Calculated properties

- Cd3Zn3SSe5 (P3m1): MACE-MPA-0+D3(BJ) (machine-learned potential) (remark: without LO-TO splitting) highest-frequency Γ mode without LO–TO splitting 306 cm⁻¹